{"formula": "Si(111) with a monolayer of F (one on each outermost Si atom)", "case": "etch step (*Si)3SiF + HCl(g) → (*Si)2SiClF + *SiH (HCl breaking the Si-Si back bond), lateral cell size: 1.15 nm²", "xc": "HSE06-D3(BJ)//r2SCAN+rVV10 with a ωB97M-V cluster correction", "remark": "not checked against measurements", "ΔE_ads prior to reaction (< 0 when bound) [eV]": -0.10, "E(product) − E(separated reactants) [eV]": -0.16}
{"formula": "OH-terminated SiO2(101) (α-cristobalite, single silanols, 4.9 OH nm⁻²)", "case": "etch step (*O)3SiBr + H2O(g) → (*O)3Si(OH) + HBr(g) (H2O replacing Br), lateral cell size: 1.63 nm²", "xc": "HSE06-D3(BJ)//r2SCAN+rVV10", "remark": "not checked against measurements", "ΔE_ads prior to reaction (< 0 when bound) [eV]": -0.60, "reaction energy ΔEr (free reactants → free products) [eV]": -0.13, "reaction energy before product desorption (relative to isolated reactants) [eV]": -0.56, "desorption energy E_des of the volatile product [eV]": 0.42}
{"formula": "2×1-reconstructed clean Si(001)", "case": "reaction GeH4(g) → GeH3* + H* (dissociative adsorption; GeH3 goes to the Ge atom and H to the Si atom) at neighbouring atoms of two dimers in one row (bare Si and bare Ge), 2.36 nm² simulation cell", "xc": "HSE06-D3(BJ)//r2SCAN+rVV10", "remark": "not checked against measurements", "adsorption energy of the reactant before it reacts (negative values mean binding) [eV]": -0.59}
{"formula": "bare Mo(110)", "case": "reaction N2H4 → NH2* + NH2* (dissociative adsorption), 1.12 nm² cell", "xc": "r2SCAN+rVV10", "remark": "not checked against measurements", "adsorption energy of the reactant before it reacts (negative values mean binding) [eV]": -1.89, "energy of the product relative to the separated reactants [eV]": -4.61, "reaction energy relative to the separated reactants, product at the best site found [eV]": -4.68}
{"formula": "stepped 4H-SiC(0001) surface with bilayer steps, H-terminated except at the reaction site", "case": "reaction C2H4(g) → C2H4* (addition to dangling bonds; one C atom bonds to each site) at an atom of a step's edge and a top atom bonded to it (bare C and bare Si), 2.62 nm² simulation cell", "xc": "r2SCAN+rVV10", "remark": "not checked against measurements", "adsorption energy of the reactant before it reacts (negative values mean binding) [eV]": -0.67, "energy of the product relative to the separated reactants [eV]": -2.53}
{"formula": "H-passivated Ge(100)-(2×1), each dimer atom bonded to one H", "case": "reaction Ge-H* + BCl3 → Ge-BCl2* + HCl (ligand exchange on a hydrogen-ended surface), 1.28 nm² simulation cell", "xc": "ωB97M-V//r2SCAN+rVV10 with a CCSD(T) cluster correction", "remark": "not checked against measurements", "adsorption energy of the reactant before it reacts (negative values mean binding) [eV]": -0.23, "net reaction energy including product desorption, from separated reactants to separated products [eV]": 0.40, "energy of the adsorbed products relative to the separated reactants, before desorption [eV]": 0.21, "desorption energy of the gas-phase product [eV]": 0.19}
{"formula": "hydroxylated monoclinic HfO2(-111) with 2.3×10¹⁴ cm⁻² terminal and 2.3×10¹⁴ cm⁻² bridging OH groups", "case": "reaction O-H* + Si(nPr)Cl3 → O-Si(nPr)Cl2* + HCl (first ligand exchange), 1.31 nm² simulation cell", "xc": "ωB97M-V//r2SCAN+rVV10", "remark": "not checked against measurements; that state lies past the path's highest saddle", "adsorption energy of the reactant before it reacts (negative values mean binding) [eV]": -1.51}
{"formula": "β-Si3N4(0001) bearing 6.0 NH2 groups and 6.0 NH groups per nm²", "case": "reaction N-BCl2* + NH3 → N-BCl(NH2)* + HCl (co-reactant's ligand exchange; following N-H* + BCl3 → N-BCl2* + HCl; the grafted B is bonded to one NH of the surface), 1.50 nm² simulation cell", "xc": "rev-vdW-DF2//r2SCAN+rVV10", "remark": "not checked against measurements", "adsorption energy of the reactant before it reacts (negative values mean binding) [eV]": -0.81, "net reaction energy including product desorption, from separated reactants to separated products [eV]": -0.04, "energy of the adsorbed products relative to the separated reactants, before desorption [eV]": -1.13, "desorption energy of the gas-phase product [eV]": 1.09}
{"formula": "H-covered In0.5Ga0.5P(001)-2×2", "case": "reaction InCH3(g) + H* → InH(CH3)* (insertion in a surface bond) at a surface P atom, one H on each dimer, 1.28 nm² cell", "xc": "r2SCAN+rVV10", "remark": "not checked against measurements; one random arrangement of the alloy", "adsorption energy of the reactant before it reacts (negative values mean binding) [eV]": -0.89, "energy of the product relative to the separated reactants [eV]": -1.31}
{"formula": "(0001)-oriented α-Al2O3 with a hydroxylated surface containing 15.3 bridged OH groups/nm²", "case": "etch step *Al + *OH + HCl(g) → *Al-Cl + H2O(g) (HCl turning OH into H2O), in-plane supercell area: 1.37 nm2", "xc": "HSE06-D3(BJ)//r2SCAN+rVV10", "remark": "not checked against measurements", "ΔE_ads before reaction (negative if bound) [eV]": -0.51, "reaction energy ΔE = E(separated products) − E(separated reactants) [eV]": 0.19}
{"formula": "adsorbate-free Si(001)-2×1 with one As atom on the nearest crystallographically similar top site not bonded to the site", "case": "reaction Si2H6(g) → Si2H5* + H* (dissociative adsorption) at the two atoms of one dimer (bare Si and bare Si), 2.36 nm² simulation cell", "xc": "r2SCAN+rVV10", "remark": "not checked against measurements", "adsorption energy of the reactant before it reacts (negative values mean binding) [eV]": -0.60, "energy of the product relative to the separated reactants [eV]": -2.61}